Simulation summary

Compound & Symmetry & Case & Functional & Remark & net magnetization [Bohr magnetons per atom] \\
\hline
TiCuAgF$_{8}$ & P3m1, trigonal & pressurized to 12 GPa & r2SCAN & doubtful & 0.09 \\